compound  symmetry  system  method  result  lab value
NH3S2O6  P1  no spin  r2SCAN+D4  cell volume per atom 11.1 A^3/atom  -
Cs2PdBrF3  Amm2  -  r2SCAN+rVV10  cell volume per atom 24.8 A^3/atom  -
Gd4Ni3Ru3Ga2  C2/m  -  r2SCAN  ΔHf -0.44 eV atom⁻¹  -
KZnH3  Pm-3m  -  r2SCAN  cell volume per atom 11.1 A^3/atom  -
YMgB4  Cmmm  -  r2SCAN  cell volume per atom 10.8 A^3/atom  -
TlRh2SbO6  R-3  -  r2SCAN+rVV10  shear modulus G 32 GPa; Young's modulus 83.5 GPa  -
pyrargyrite (silver thioantimonite)  -  -  HSE06  ΔHf -0.21 eV atom⁻¹  formation enthalpy -141 kJ/mol (298 K, EMF)
CsTaB2O6  P-1  -  r2SCAN  ρ_calc 4.99 g/cc; cohesive energy per atom 6.55 eV atom⁻¹  -
TlFe2S2  I4/mmm  -  PBEsol  ρ_calc 7.53 g/cc; electronic density of states at the Fermi level N(EF) 0.27 per eV per atom  -
KNaThF6  P-3  -  r2SCAN  ρ_calc 5.22 g/cc; energy above the lowest-energy combination of other phases 7 meV per atom; cohesive energy per atom 5.33 eV atom⁻¹  density 4.985 g/cm³ (single crystal, calculated from X-ray cell, X-ray diffraction)
bismuth oxide (Bi2O3)  P-3m1  -  r2SCAN+rVV10  magnetic moment per atom 0.00 μB/atom  -
Y2CdO2Br4  P21/m  -  HSE06  calculated band gap 4.23 eV  -
PbRuO3  Fd-3m  -  r2SCAN+rVV10  magnetic moment per atom 0.00 μB/atom  -
Mn2OBr2  I4/mmm  -  r2SCAN+U  ρ_calc 4.20 g/cc  -
high-pressure clinoenstatite (MgSiO3)  C2/c  -  HSE06  calculated smallest direct gap 6.81 eV; ρ_calc 3.27 g/cc; energy above the lowest-energy combination of other phases 17 meV per atom  MgSiO3 (enstatite, Pbca): band gap 8.8 eV (300 K, normal-incidence specular reflectance); MgSiO3 (phase not stated): density 3.19 g/cm³ (monoclinic)
Zn2SiS4  Fd-3m  -  HSE06  calculated smallest direct gap 1.77 eV; ρ_calc 3.80 g/cc; energy above the lowest-energy combination of other phases 271 meV per atom  -
BaSrRu2O6  P63/mmc  -  r2SCAN  maximum on-site magnetic moment 0.87 μB; μ0M 0.00 T; absolute spin polarisation at the Fermi level 0.0 %; magnetic energy difference ΔE = E_other − EFM (lowest-energy other order) -34 meV per magnetic atom  -
LiZn2BO4  Pmn21  -  HSE06  calculated smallest direct gap 4.98 eV  -
K2HgSiTe4  I-42m  -  HSE06  calculated band gap 1.56 eV  -
(C2H8N)2(Br2)Br2  Pbam  -  revPBE+D3  ΔHf -0.26 eV atom⁻¹  -
MnFeSe2  Ibam  -  r2SCAN  ΔHf -0.61 eV atom⁻¹  -
KCaP  P4/nmm  -  HSE06  calculated smallest direct gap 2.61 eV; ρ_calc 1.94 g/cc; energy above the lowest-energy combination of other phases -65 meV per atom  -
LiCoRhO4  Imma  -  r2SCAN  maximum on-site magnetic moment 0.35 μB; μ0M 0.17 T; absolute spin polarisation at the Fermi level 99 %; magnetic energy difference ΔE = E_other − EFM (lowest-energy other order) 18 meV per magnetic atom  -
U2RuGa8  P4/mmm  -  r2SCAN  incompressibility 100 GPa  -
Zr8H9  R32  -  r2SCAN  ρ_calc 5.98 g/cc; energy above the lowest-energy combination of other phases 89 meV per atom; cohesive energy per atom 4.34 eV atom⁻¹; electronic density of states at the Fermi level N(EF) 0.50 per eV per atom  -
RbSrNb2O6  P4/mmm  -  r2SCAN  oxygen p-band centre (occupied states only) -5.21 eV  -
NaSrCl3  R-3  -  HSE06  calculated band gap 6.69 eV  -
CaHfGeO5  C2/c  -  PBE  magnetic moment per atom 0.00 μB/atom  -
boron oxide (B2O3)  C2  no spin  PBE  ρ_calc 0.81 g/cc; cohesive energy per atom 6.75 eV atom⁻¹  B2O3 (amorphous): density 1.81 g/cm³ (298 K); B2O3 (phase not stated): cohesive energy 6.467 eV per atom (heats of formation)
Zr5Pb2C3  R-3m  -  r2SCAN  ρ_calc 8.59 g/cc; energy above the lowest-energy combination of other phases -20 meV per atom; cohesive energy per atom 6.55 eV atom⁻¹; electronic density of states at the Fermi level N(EF) 0.29 per eV per atom  -
HfZrO2F4  Imm2  -  r2SCAN  magnetic moment per atom 0.00 μB/atom  -
FePS  P21/c  -  r2SCAN+rVV10  cell volume per atom 12.9 A^3/atom  -